Calculated properties

GdSiO (#12) by DFT-PBEsol → unit-cell parameter a 6.574 Å, cell parameter along the b axis 3.798 Å, c-axis lattice parameter 8.620 Å, density 6.424 g/cm³, average nearest-neighbour interatomic distance 2.306 Å, ∠(a, c) of the conventional cell 104.7 degrees
V3Cr5 (P4/mmm) by DFT (r2SCAN) → unit-cell parameter a 2.868 Å, c-axis lattice parameter 11.56 Å, density 7.206 g/cm³, average nearest-neighbour interatomic distance 2.464 Å, shortest V nearest-neighbour distance 2.488 Å, d_max from V to its first coordination shell 2.529 Å
Ge3Sc2Se3Te3 (#160), at a pressure of 2 GPa by r2SCAN+rVV10 → unit-cell parameter a 3.911 Å, c-axis lattice parameter 62.10 Å, density 5.617 g/cm³, average nearest-neighbour interatomic distance 2.700 Å, shortest Sc nearest-neighbour distance 2.641 Å, d_max from Sc to its first coordination shell 2.948 Å
Zn3Sn2CaO6 (#99) by r2SCAN+D3(BJ) → unit-cell parameter a 3.897 Å, c-axis lattice parameter 12.33 Å, density 5.052 g/cm³, average nearest-neighbour interatomic distance 2.084 Å
RhMnCaP2 (#119) by DFT-PBEsol → unit-cell parameter a 3.937 Å, c-axis lattice parameter 9.645 Å, density 5.772 g/cm³, average nearest-neighbour interatomic distance 2.436 Å
CoZnKH6 (#149), at a pressure of 5 GPa by DFT-PBEsol → unit-cell parameter a 4.319 Å, c-axis lattice parameter 5.245 Å, density 3.321 g/cm³, average nearest-neighbour interatomic distance 1.642 Å, shortest K nearest-neighbour distance 2.334 Å, d_max from K to its first coordination shell 2.334 Å
In2Al3P2Sb3 (R3m) by DFT (r2SCAN) → unit-cell parameter a 4.280 Å, c-axis lattice parameter 52.65 Å, density 4.400 g/cm³, average nearest-neighbour interatomic distance 2.571 Å
U2KTe6 (#71) by DFT-PBEsol → unit-cell parameter a 4.156 Å, cell parameter along the b axis 6.047 Å, c-axis lattice parameter 23.16 Å, density 7.307 g/cm³, average nearest-neighbour interatomic distance 3.094 Å, shortest K nearest-neighbour distance 3.565 Å
AuRhTa (#107), -3.6% biaxial strain parallel to (001) by DFT (r2SCAN) → unit-cell parameter a 3.245 Å, c-axis lattice parameter 9.026 Å, density 16.80 g/cm³, average nearest-neighbour interatomic distance 2.677 Å, shortest Ta nearest-neighbour distance 2.611 Å, d_max from Ta to its first coordination shell 3.267 Å
FeCuBr2I2 (#1), -1% biaxial strain parallel to (001) by hybrid DFT (HSE06) → unit-cell parameter a 6.245 Å, cell parameter along the b axis 6.282 Å, c-axis lattice parameter 6.957 Å, density 4.050 g/cm³, average nearest-neighbour interatomic distance 2.450 Å, shortest Cu nearest-neighbour distance 2.493 Å
Co7Rh (#187), -2.4% biaxial strain parallel to (11-20) by DFT (r2SCAN) → unit-cell parameter a 5.010 Å, c-axis lattice parameter 3.962 Å, density 9.615 g/cm³, average nearest-neighbour interatomic distance 2.428 Å, shortest Rh nearest-neighbour distance 2.482 Å, d_max from Rh to its first coordination shell 2.636 Å
Fe2Si8As3P5 (P1), P1 order with 58% unlike pairs by hybrid DFT (HSE06) → unit-cell parameter a 6.123 Å, cell parameter along the b axis 6.292 Å, c-axis lattice parameter 8.602 Å, density 4.011 g/cm³, average nearest-neighbour interatomic distance 2.263 Å
In3Cr2Hf3 (#71), magnetic ordering: ferromagnetic by DFT-PBEsol → unit-cell parameter a 4.288 Å, cell parameter along the b axis 4.340 Å, c-axis lattice parameter 16.08 Å, density 10.92 g/cm³, average nearest-neighbour interatomic distance 2.809 Å
Ti2TaSn (P42/mmc), +1% biaxial strain in the (001) plane by DFT (r2SCAN) → unit-cell parameter a 5.284 Å, c-axis lattice parameter 5.253 Å, density 8.953 g/cm³, average nearest-neighbour interatomic distance 2.708 Å, shortest Ta nearest-neighbour distance 2.626 Å, d_max from Ta to its first coordination shell 3.231 Å
C16H4Br4N4 (P-1), +1.2% biaxial strain in the (100) plane by HSE06+D3 → unit-cell parameter a 5.981 Å, cell parameter along the b axis 6.156 Å, c-axis lattice parameter 11.49 Å, density 2.354 g/cm³, average nearest-neighbour interatomic distance 1.339 Å, shortest Br nearest-neighbour distance 1.873 Å
Al4Pt2W2Nb (#21), at a pressure of 2 GPa by DFT (r2SCAN) → unit-cell parameter a 4.749 Å, cell parameter along the b axis 8.461 Å, c-axis lattice parameter 6.887 Å, density 11.51 g/cm³, average nearest-neighbour interatomic distance 2.630 Å, shortest Al nearest-neighbour distance 2.591 Å
Co3Ni4 (I4/mmm), at 2 GPa by DFT-PBEsol → unit-cell parameter a 2.431 Å, c-axis lattice parameter 24.31 Å, density 9.514 g/cm³, average nearest-neighbour interatomic distance 2.431 Å, shortest Ni nearest-neighbour distance 2.431 Å, d_max from Ni to its first coordination shell 2.465 Å
Al4Se4TeS (#25) by DFT (r2SCAN) → unit-cell parameter a 7.136 Å, cell parameter along the b axis 7.139 Å, c-axis lattice parameter 11.01 Å, density 3.454 g/cm³, average nearest-neighbour interatomic distance 2.369 Å, shortest Al nearest-neighbour distance 2.220 Å
Bi2TeO6 (#64) by DFT-PBEsol → unit-cell parameter a 5.388 Å, cell parameter along the b axis 16.57 Å, c-axis lattice parameter 5.406 Å, density 8.830 g/cm³, average nearest-neighbour interatomic distance 2.073 Å
ZnBaO2 (#152) by hybrid DFT (HSE06) → unit-cell parameter a 5.894 Å, c-axis lattice parameter 6.734 Å, density 5.771 g/cm³, average nearest-neighbour interatomic distance 2.113 Å, shortest Zn nearest-neighbour distance 1.935 Å, d_max from Zn to its first coordination shell 2.031 Å; vs observed: a = 5.927 Å (hexagonal, distorted low-quartz type)
C10H22MgN4O16P4 (#2), at a pressure of 8 GPa by rVV10 → unit-cell parameter a 6.691 Å, cell parameter along the b axis 8.332 Å, c-axis lattice parameter 8.605 Å, density 2.281 g/cm³, average nearest-neighbour interatomic distance 1.181 Å, shortest O nearest-neighbour distance 0.984 Å
Sr2Pt3AuSn4 (P-4m2) by DFT (r2SCAN) → unit-cell parameter a 4.697 Å, c-axis lattice parameter 10.71 Å, density 10.07 g/cm³, average nearest-neighbour interatomic distance 2.850 Å
Nb3HfO8 (Pmmm) by DFT (r2SCAN) → unit-cell parameter a 3.020 Å, cell parameter along the b axis 6.865 Å, c-axis lattice parameter 6.941 Å, density 6.752 g/cm³, average nearest-neighbour interatomic distance 2.031 Å, shortest Hf nearest-neighbour distance 2.054 Å
PbCaBa (#62), -0.5% biaxial strain parallel to (100) by DFT (r2SCAN) → unit-cell parameter a 8.980 Å, cell parameter along the b axis 5.329 Å, c-axis lattice parameter 9.693 Å, density 5.507 g/cm³, average nearest-neighbour interatomic distance 3.384 Å, shortest Ca nearest-neighbour distance 3.267 Å
SnZrLaKO6 (#82) by DFT (r2SCAN) → unit-cell parameter a 5.723 Å, c-axis lattice parameter 8.300 Å, density 5.913 g/cm³, average nearest-neighbour interatomic distance 2.176 Å
C8H4N2S2 (#14) by HSE06+D3 → unit-cell parameter a 3.972 Å, cell parameter along the b axis 16.04 Å, c-axis lattice parameter 7.181 Å, density 1.653 g/cm³, average nearest-neighbour interatomic distance 1.263 Å, ∠(a, c) of the conventional cell 122.4 degrees
MoTiZr2Si4 (#6) by DFT (r2SCAN) → unit-cell parameter a 5.134 Å, cell parameter along the b axis 3.726 Å, c-axis lattice parameter 6.694 Å, density 5.692 g/cm³, average nearest-neighbour interatomic distance 2.526 Å, ∠(a, c) of the conventional cell 92.05 degrees
Ti2SrEuO6 (#121), at a pressure of 4 GPa by DFT-PBEsol → unit-cell parameter a 5.415 Å, c-axis lattice parameter 7.800 Å, density 6.262 g/cm³, average nearest-neighbour interatomic distance 2.059 Å
Pd8SbP2 (#12), -1.5% biaxial strain parallel to (100) by DFT (r2SCAN) → unit-cell parameter a 7.480 Å, cell parameter along the b axis 10.66 Å, c-axis lattice parameter 4.322 Å, density 10.30 g/cm³, average nearest-neighbour interatomic distance 2.403 Å, shortest Pd nearest-neighbour distance 2.309 Å
C2N2 (#61) by HSE06+D3 → unit-cell parameter a 6.138 Å, cell parameter along the b axis 7.175 Å, c-axis lattice parameter 6.333 Å, density 1.239 g/cm³, average nearest-neighbour interatomic distance 1.153 Å, shortest N nearest-neighbour distance 1.153 Å
Sr3RuFe2O9 (P-3m1), +0.5% biaxial strain in the (11-20) plane by DFT (r2SCAN) → unit-cell parameter a 5.516 Å, c-axis lattice parameter 6.785 Å, density 5.778 g/cm³, average nearest-neighbour interatomic distance 2.101 Å, shortest Sr nearest-neighbour distance 2.742 Å, d_max from Sr to its first coordination shell 2.783 Å
Al2Ti (#59), -0.75% biaxial strain parallel to (001) by DFT (r2SCAN) → unit-cell parameter a 3.061 Å, cell parameter along the b axis 3.739 Å, c-axis lattice parameter 8.491 Å, density 3.480 g/cm³, average nearest-neighbour interatomic distance 2.793 Å, shortest Ti nearest-neighbour distance 2.797 Å; vs observed: unstrained Al2Ti (I41/amd): density = 3.512 g/cm³ (X-ray density)